Calculated properties

amorphous phase of In-Ga-Zn-O with 2:3:1 cation stoichiometry, H atom (of a hydroxyl; nearest O at 0.980 and 1.84 Å; its O has Zn at 1.88 Å (which has 4 O), In at 2.11 Å (6 O)) at interstitial H (charge -1; as a hydroxyl; nearest metals Zn at 2.3 Å, Ga at 2.5 Å, In at 2.7 Å, In at 3.0 Å and Ga at 3.1 Å) by HSE06 on r2SCAN geometries (remark: such values missed their lab check, which had only other elements; a learned potential made the glass; it may ionize in a larger cell; metals trap two of the electrons, and in HSE06 such forms are almost never as stable as charge +1; includes a lasting rearrangement of the glass) -> quadrupole coupling C_Q of ²H 0.247 MHz, field-gradient asymmetry η 0.06